Simulation summary

SnO (P213) / an optimally tuned hybrid (PBE-based, with a spin-orbit correction) / computed difference between the minimum direct gap and the fundamental gap with the optimally tuned hybrid functional: 0.00 eV
NaCaP (F-43m) / an optimally tuned hybrid (PBE-based) / computed difference between the minimum direct gap and the fundamental gap with the optimally tuned hybrid functional: 0.20 eV / tuned short-range Hartree–Fock exchange fraction: 33.6 % / spread of the Wannier function used for tuning: 2.87 Å²
CuSbS2 (Pnma) / an optimally tuned hybrid (PBE-based, with a spin-orbit correction) / computed difference between the minimum direct gap and the fundamental gap with the optimally tuned hybrid functional: 0.06 eV
Ba2InSbO6 (Fm-3m) / an optimally tuned hybrid (PBE-based, with a spin-orbit correction) / computed difference between the minimum direct gap and the fundamental gap with the optimally tuned hybrid functional: 0.00 eV
Bi(OH)F2 (P1) / an optimally tuned hybrid (PBE-based, with a spin-orbit correction) / computed difference between the minimum direct gap and the fundamental gap with the optimally tuned hybrid functional: 0.22 eV
NaTl2O2F3 (R-3m) / an optimally tuned hybrid (PBE-based, with a spin-orbit correction) / computed difference between the minimum direct gap and the fundamental gap with the optimally tuned hybrid functional: 0.00 eV
CsBaSb (P4/nmm) / an optimally tuned hybrid (PBE-based, with a spin-orbit correction) / computed difference between the minimum direct gap and the fundamental gap with the optimally tuned hybrid functional: 0.00 eV
Cs2Pt3Se4 (Fmmm) / an optimally tuned hybrid (PBE-based, with a spin-orbit correction) / computed difference between the minimum direct gap and the fundamental gap with the optimally tuned hybrid functional: 0.16 eV
Cs3Sb2Cl9 (R3m) / an optimally tuned hybrid (PBE-based, with a spin-orbit correction) / computed difference between the minimum direct gap and the fundamental gap with the optimally tuned hybrid functional: 0.51 eV
ordered Ga0.5Al0.5BO3 (R-3) / an optimally tuned hybrid (PBE-based, with a spin-orbit correction) / computed difference between the minimum direct gap and the fundamental gap with the optimally tuned hybrid functional: 0.00 eV
LuBiTa2O8 (P2) / an optimally tuned hybrid (PBE-based, with a spin-orbit correction) / computed difference between the minimum direct gap and the fundamental gap with the optimally tuned hybrid functional: 0.13 eV
K2CuNbS4 (Fddd) / an optimally tuned hybrid (PBE-based, with a spin-orbit correction) / computed difference between the minimum direct gap and the fundamental gap with the optimally tuned hybrid functional: 0.22 eV